DFT results

| compound | symmetry | theory | lattice constant a [Å] | lattice constant c [Å] |
|---|---|---|---|---|
| Ga2CuRh2MnTi2 | P-4m2 | r²SCAN | 4.211 | 6.068 |